Computed values

optB88-vdW//rev-vdW-DF2 run on CH3CCH* dissociation to CH3CC* + H* at the (110) surface of molybdenum (remark: not checked against measurements) finished: reaction energy (each species adsorbed separately) = -0.03 eV
HSE06-D3(BJ)//r2SCAN+rVV10 run on otherwise clean Si(111)-2×2 with adatoms, reaction Cl* + H* → HCl(g) (recombinative desorption) at an adatom and the nearest rest atom (Si-Cl and Ge-H), 1.54 nm² cell (remark: not checked against measurements) finished: reaction energy (to the separated products) = 2.30 eV, reaction energy (to the adsorbed products, before desorption) = 1.93 eV, desorption energy of the gaseous product = 0.37 eV
optB88-vdW//r2SCAN+rVV10 run on amorphous SiO2 surface with an OH density of 4.1 nm⁻², reaction O-H* + Ru(cymene)(chd) → O-Ru(cymene)(chd·H)* (Ru(cymene)(chd) = (1,3-cyclohexadiene)(p-cymene)ruthenium), 1.45 nm² surface unit cell (remark: not checked against measurements; one patch of a glass that a learned potential made; the slab has a lower form) finished: reaction energy (from the separated reactants to the adsorbed products) = -1.51 eV
rev-vdW-DF2 run on CH3NC(CH3)O* + O* -> CH3C(O)NCH2* + OH* on Ru (10-15) (remark: not checked against measurements) finished: reaction energy (each species adsorbed separately) = 0.37 eV
rev-vdW-DF2//r2SCAN+rVV10 run on amorphous HfO2 with 6.7 OH per nm², reaction O-H* + Hf(NMe2)4 → O-Hf(NMe2)3* + HNMe2 (Hf(NMe2)4 = tetrakis(dimethylamido)hafnium) at a full inhibitor layer of hexamethyldisilazane (bound by SiMe3(NHSiMe3) + H* → SiC3H9* + SiC3H11N; 2.5 per nm²), less one molecule per cell,, 1.19 nm² cell (remark: not checked against measurements; one patch of a glass that a learned potential made) finished: reaction energy (from the separated reactants to the adsorbed products) = -1.00 eV
r2SCAN+rVV10 run on amorphous SiBCN network in which 8% of the atoms are hydrogen (simulation cell Si28B24N54C8H10), reaction B-N + H2O → B-OH + H-N of one molecule with one B-N bond, a single typical 1.43 Å bond between the attacked B (bound to 3 N) and the leaving N (bound to 3 B, angles to the bond 111° and 123°) (remark: this method missed its lab check on reaction energies; the glass is a bond-switching model; this glass's gap and easiest reactions may be those of defects; the attacked bond doesn't fully break) finished: reaction energy (from the free gas and the empty glass, negative if favourable) = 0.23 eV
optB88-vdW//r2SCAN+rVV10 run on amorphous Al2O3 surface with an OH density of 7.2 nm⁻², reaction Mo(cht)(CO)3 → Mo(cht)(CO)2* + CO (Mo(cht)(CO)3 = tricarbonyl(cycloheptatriene)molybdenum) at a full inhibitor layer of bis(dimethylamino)dimethylsilane (bound by SiMe2(NMe2)2 + H* → SiC4H12N* + C2H7N; 1.8 per nm²), 1.11 nm² surface unit cell (remark: not checked against measurements; one patch of a glass that a learned potential made; the slab has a lower form) finished: reaction energy (from the separated reactants to the separated products) = 1.64 eV
r2SCAN+rVV10//rev-vdW-DF2 run on reaction Ir(EtCp)(chd)* → Ir(cyclo[C(CHCH3)CHCHCHCH])(chd)* + H* on Ir(111), chd: 1,3-cyclohexadiene (remark: this method puts whole depositions too far uphill) finished: reaction energy (each species adsorbed separately) = -3.33 eV
rev-vdW-DF2//r2SCAN+rVV10 run on bare TiN(100) surface, reaction MoCl5 → MoCl4* + Cl* at a full inhibitor layer of acetic acid (bound by AcOH → C2H3O2* + ½ H2; 5.6 per nm²), 1.78 nm² surface unit cell (remark: not checked against measurements; a product has no bond to the surface, and might desorb; its electronic state is in doubt) finished: reaction energy (from the separated reactants to the adsorbed products) = 0.50 eV
optB88-vdW//r2SCAN+rVV10 run on bare W(110), reaction TaCl5 → TaCl4* + Cl* at a full inhibitor layer of butanethiol (bound by BuSH → C4H9* + S* + ½ H2; 2.7 per nm²), less one molecule per cell,, 1.48 nm² cell (remark: not checked against measurements; the inhibitors move aside, over an unknown barrier) finished: reaction energy (from the separated reactants to the adsorbed products) = -2.73 eV
r2SCAN+rVV10//rev-vdW-DF2 run on AlH2I* dissociation to AlH2* + I* on the CoAl(110) surface exposing both Al and Co (remark: this method puts whole depositions too far uphill; the slab's lower magnetic state isn't used) finished: reaction energy (each species adsorbed separately) = -0.17 eV
rev-vdW-DF2 on r2SCAN+rVV10 geometries run on Si36N22C28H54 model of a-SiCN:H at 39 at% H, reaction Si-C + H2 → Si-H + H-C of one molecule with one Si-C bond, single site selected for a low product, r(Si–C) = 1.89 Å, 1 H + 1 N + 2 C on the attacked Si, 1 H + 3 Si on the leaving C, angles to the bond 90°/110°/146° (remark: the same calculation in r2SCAN+rVV10 missed its lab check on reaction energies; the glass is a bond-switching model) finished: reaction energy (from the free gas and the empty glass, negative if favourable) = -1.02 eV